DFT-HSE06 gives a Cl–Nb defect pair (Cl_O–Nb_Zr) in monoclinic zirconia (charge -1, spin 1/2, on the O site with 3 Zr at a mean 2.09 Å, about C1 symmetry, nucleus: Zr with 6 O at 2.03 to 2.26 Å and 1 Cl at 2.61 Å, 3.62 Å from the atom with the most spin) (remark: hardly checked against measurements for such a metal; the isotropic part is numerically unsure by about 3 MHz; the isotropic part lacks core polarization) an isotropic ⁹¹Zr HFCC of -11.3 MHz.
r2SCAN on HSE06 geometries gives a La–Ti defect pair (La_Zr–Ti_Hf) in ordered Hf₀.₅Zr₀.₅O₂ (space group No. 7) (polar orthorhombic phase, Hf and Zr in alternate (001) planes, charge 0, spin 1/2, about C1 symmetry, nucleus: Zr with 7 O at 2.03 to 2.29 Å, 2.17 Å from the atom with the most spin) (remark: a lower, rearranged state exists; the isotropic part is numerically unsure by about 3 MHz; the isotropic part lacks core polarization; in a test radical the isotropic part was over 25% off the all-electron value) an isotropic ⁹¹Zr HFCC of 11.1 MHz.